Calculated properties

[DFT (PBE)] monoclinic PtNiGeSi (Pm), -1.5% (010) biaxial strain: longest distance from Pt to its first shell of neighbours = 2.950 Å, strain normal to the (010) plane = 1.834 %
[DFT (PBEsol)] monoclinic ScLuF6 (P2/m): formation energy = -3.9 eV per atom